{"formula": "bixbyite In2O3", "case": "iron incorporated on the indium sublattice, charge +1, spin 2, on the In site with 6 O at a mean 2.19 Å, about C2 symmetry, nucleus: In with 6 O at 2.16 to 2.32 Å, 3.81 Å from the atom with the most spin, mean of 2 alike", "xc": "r2SCAN on HSE06 geometries", "C_Q(¹¹⁵In) [MHz]": 176, "N↑ − N↓ in the atom's Voronoi cell [electrons]": 0.003}